First-principles data

Formula & Symmetry & Theory & Intensity reflection coefficient at 450 nm [%] & Intensity reflection coefficient at 550 nm [%] & Intensity reflection coefficient at 633 nm [%] & Intensity reflection coefficient at 650 nm [%] \\
\hline
CoNi$_{2}$IrAl$_{4}$ & No. 166 & DFT (r2SCAN) & 40 & 44 & 52 & 53 \\
BaRhSn & No. 14 & DFT (r2SCAN) & 42 & 45 & 47 & 48 \\
BaAu$_{4}$Al$_{4}$ & No. 137 & DFT (r2SCAN) & 59 & 58 & 62 & 63 \\
YbZr4S8 & R-3m & DFT (r2SCAN) & 35 & 23 & 15 & 14 \\
Rh$_{5}$Pt & No. 123 & DFT (r2SCAN) & 77 & 81 & 82 & 82 \\
La2Pd2Sn & Immm & DFT (r2SCAN) & 43 & 49 & 52 & 53 \\
LaIr$_{2}$GaSn & No. 129 & DFT (r2SCAN) & 51 & 51 & 52 & 52 \\
Ca$_{3}$MgAl$_{8}$ & No. 160 & DFT (r2SCAN) & 64 & 60 & 62 & 63 \\
Rh$_{3}$PdZn$_{4}$ & No. 123 & DFT (r2SCAN) & 52 & 53 & 53 & 53 \\
SrCu$_{6}$Si$_{4}$ & No. 187 & DFT (r2SCAN) & 54 & 59 & 65 & 66 \\
AuAl & No. 11 & DFT (r2SCAN) & 62 & 58 & 61 & 61 \\
TaAu$_{3}$Zn$_{2}$ & No. 123 & DFT (r2SCAN) & 46 & 49 & 63 & 67 \\
Ir$_{3}$PdGa$_{4}$ & No. 123 & DFT (r2SCAN) & 43 & 46 & 50 & 51 \\
Hf2AuAl3 & Fmmm & DFT (r2SCAN) & 50 & 50 & 51 & 51 \\
Sr$_{2}$MgCuZn$_{2}$ & No. 72 & DFT (r2SCAN) & 66 & 63 & 63 & 63 \\
CrCoIrAl & No. 216 & DFT (r2SCAN) & 57 & 50 & 48 & 47 \\
Y$_{6}$Zn$_{5}$Sn & No. 71 & DFT (r2SCAN) & 52 & 52 & 54 & 53 \\
CaRu$_{2}$GeN & No. 63 & DFT (r2SCAN) & 50 & 54 & 54 & 54 \\
TaNb$_{4}$Ga$_{3}$ & No. 140 & DFT (r2SCAN) & 54 & 53 & 53 & 53 \\
Ca$_{5}$MgCu$_{4}$ & No. 12 & DFT (r2SCAN) & 60 & 70 & 76 & 77 \\
SmPtGa & No. 62 & DFT (r2SCAN) & 44 & 47 & 57 & 57 \\
BaYSe$_{2}$ & No. 160 & r2SCAN+rVV10 & 13 & 8 & 8 & 11 \\
LaPd$_{6}$Al$_{4}$ & No. 187 & DFT (r2SCAN) & 51 & 48 & 52 & 54 \\
TaRh2Ir & P4/mmm & DFT (r2SCAN) & 60 & 63 & 56 & 55 \\